Computed values

InGaZnO4 (amorphous, quench rate = 270 K/ps), O atom (bonded to 1 In, 1 Ga and 1 Zn; 2.46 Å from the defect) at an O vacancy (charge +2; the missing O was bonded to 1 In, 1 Ga and 1 Zn; nearest metals Zn at 1.7 Å, In at 2.1 Å, Ga at 2.9 Å, Zn at 3.2 Å and Zn at 3.5 Å) by HSE06 on r2SCAN geometries (remark: such values missed their lab check; a learned potential made the glass; includes a lasting rearrangement of the glass) → ¹⁷O NMR quadrupolar coupling parameter C_Q 5.82 MHz